First-principles data

B2 rubidium fluoride was studied in SevenNet-0 (machine-learned potential), where its bulk modulus equals 22 GPa. Experiment gives RbF (Fm-3m) a bulk modulus of 26.2 GPa.
Within HSE06@PBE, ordered Sn₀.₇₅Si₀.₂₅O₂ in P2/m, monoclinic is found to have a calculated band gap of 3.30 eV.